Simulation summary

As measured, unstrained TaNO (P21/c) has a band gap of 2.4 eV (powder, metal-loaded photocatalyst). We ran HSE06@PBE on beta-TaNO (ε_biax = +0.8% in the (010) plane) and found that its theoretical energy gap is 3.28 eV.

When GeBi₃SbSe₇ (space group P3m1, #156) is calculated with HSEsol (remark: doubtful: the step to a band edge, which was taken from another method's bands, may not hold here), the theoretical energy gap is 0.49 eV.

When Al₂InN₃ (space group P3̄m1, #164) (ε_biax = +2% in the (0001) plane) is calculated with PBEsol+D3, the theoretical energy gap is 2.01 eV.

We ran r²SCAN+D3(BJ) on B₂NAs (space group Pmm2, #25) (at the lattice parameters of B₂NP) (remark: doubtful: so small a gap may close between the k-points) and found that its theoretical energy gap is 0.02 eV.